| Formula | System | Theory | Remark | Result |
|---|---|---|---|---|
| (0001)-oriented α-quartz (SiO2) with surface fluorine at an areal density of 9.7 atoms/nm² | etch step (*O)SiF3 + COF2(g) → *OCOF + SiF4(g) (COF2 breaking the last Si-O back bond; once the site has reacted with 1 HF), 1.44 nm² surface cell | transition-state theory on HSE06-D3(BJ)//r2SCAN+rVV10 with a ωB97M-V cluster correction | r2SCAN+rVV10 missed its lab check on barriers | log10 of the rate of crossing the barrier in s⁻¹ (from the gas at 1 Torr, per free site, 25 °C) -43.0; log10 of the rate of crossing the barrier in s⁻¹ (from the gas at 1 Torr, per free site, 250 °C) -25.0; log10 of the rate of crossing the barrier in s⁻¹ (from the gas at 1 Torr, per free site, 600 °C) -15.2; log10 of the rate constant of crossing the barrier in s⁻¹ (from the adsorbed state, 25 °C) -35.2; log10 of the rate constant of crossing the barrier in s⁻¹ (from the adsorbed state, 250 °C) -16.1 |
| Cl-terminated Si(111) | reaction SiH3(g) + Cl* → SiH3Cl(g) (abstraction by a radical) at a surface Si atom, 1.15 nm² supercell | transition-state theory on RPBE//r2SCAN+rVV10 | r2SCAN+rVV10 missed its lab check on barriers; a barrierless path may exist | log10 of the rate of crossing the barrier in s⁻¹ (from the gas at 1 Torr, per free site, 400 °C) 2.0; log10 of the rate of crossing the barrier in s⁻¹ (from the gas at 1 Torr, per free site, 600 °C) 2.6; log10 of the rate of crossing the barrier in s⁻¹ (from the gas at 1 Torr, per free site, 800 °C) 3.0; log10 of the rate of crossing the barrier in s⁻¹ (from the gas at 1 Torr, per free site, 1000 °C) 3.3 |